Calculated properties

tetragonal SrPdPtSn$_{2}$ (space group I-4m2, no. 119) | r²SCAN | Pd–Sn nearest-neighbor distance 2.65 Å | Pt–Sn nearest-neighbor distance 2.65 Å | Sr–Pd nearest-neighbor distance 3.58 Å
orthorhombic Mg$_{5}$Pt$_{6}$Au (space group Immm, no. 71) | r²SCAN | Mg–Pt nearest-neighbor distance 2.68 Å | Pt–Au nearest-neighbor distance 2.82 Å
Sr2ScO3F (space group P4/nmm) | r²SCAN | Sc–O nearest-neighbor distance 1.99 Å | Sr–O nearest-neighbor distance 2.40 Å | Sr–F nearest-neighbor distance 2.46 Å
cubic Ca$_{3}$CdF$_{8}$ (space group Pm-3m, no. 221) | r²SCAN | Ca–F nearest-neighbor distance 2.35 Å | Cd–F nearest-neighbor distance 2.35 Å